Formula & Space group & Method & Result \\
\hline
Gd8Rh5C12 & C2/m & r2SCAN & mean Bader basin volume (Gd) 16.1 Å³; mean Bader basin volume (Rh) 20.5 Å³; mean Bader basin volume (C) 12.1 Å³ \\
UCu2As2 & P-3m1 & r2SCAN & mean Bader basin volume (U) 20.8 Å³; mean Bader basin volume (Cu) 14.1 Å³; mean Bader basin volume (As) 22.4 Å³ \\